DFT results

With r2SCAN+rVV10, we obtain for the reaction Al* + 3 F* + 3 CH4(g) → Al vacancy + Al(CH3)3(g) + 3 HF(g) at a top Al atom (originally bonded to 5 F) on amorphous AlF3 (1.39 nm² cell) (remark: this method missed its lab check on which materials etch; one site of one small amorphous model) an energy of the overall reaction per atom removed of 10.36 eV.